Calculated properties

PtAu4Ag (110) surface (Cmc2_1), 8.4-Å-thick slab | PET-OMAD-S (machine-learned potential) | specific surface energy 1.3 J m-2
Hf3Si (100) surface (I-4), 10.8-Å-thick slab | SevenNet-l3i5 (machine-learned potential) | specific surface energy 1.7 J m-2
RbLi2F3 (100) surface (I4/mmm), 3.9-Å-thick slab | WC (remark: doubtful: it includes the strain energy of another functional's geometry) | specific surface energy 0.4 J m-2
NiAu2CuSn2 (100) surface (Immm), 7.9-Å-thick slab | PBEsol | specific surface energy 1.0 J m-2
YTi2S4I (P4/mmm), (101) surface, 4.1 Å film | r2SCAN | specific surface energy 0.3 J m-2
ordered Cd0.2Hg0.4Zn0.4Se (100) surface (Imm2), 4.2-Å-thick slab | PBEsol | specific surface energy 0.2 J m-2
HfTi2Si2 (101) surface (P4/mbm), 7.5-Å-thick slab | r2SCAN+SOC (remark: doubtful: it includes the strain energy of another functional's geometry) | specific surface energy 2.5 J m-2
CaMg4Ag2 (001) surface (P4_2/mnm), 4.5-Å-thick slab | LDA (remark: doubtful: it includes the strain energy of another functional's geometry) | specific surface energy 1.0 J m-2